Calculated properties

Q: What does OFR2 give for Ca₂In [I4/mmm]?
A: The density of states within about 0.2 eV of the Fermi level is 0.635 states/eV per atom and the mean Fermi velocity is 5.876 10⁵ m/s.

Q: What does SevenNet-l3i5 (machine-learned potential) give for ZrCuGeSi [P4/nmm]?
A: The shear modulus (Hill average) is 51.19 GPa, the Young's modulus (Hill average) is 134.7 GPa, the elastic constant C11 is 187.1 GPa, the elastic constant C12 is 93.40 GPa, the elastic constant C13 is 96.90 GPa and the elastic constant C33 is 153.6 GPa.

Task: estimate the rMS-RPBEl result for vanadium tetraphosphide [C2/c].
Answer: density of states within about 0.2 eV of the Fermi level 0.436 states/eV per atom

Q: What does PET-OMAD-S (machine-learned potential) give for CuNi₂Al₃ [P4/mmm]?
A: The elastic constant C44 is 103.3 GPa and the Poisson's ratio (Hill average) is 0.330.